- interstitial O at the Σ5 (210)[001] symmetric tilt grain boundary in rock-salt TiN, lowest-energy interstitial site, one solute atom per 0.80 nm²: DFT (r2SCAN) (remark: not checked against measurements) segregation energy from an interstitial site in bulk TiN (negative if bound) -5.43 eV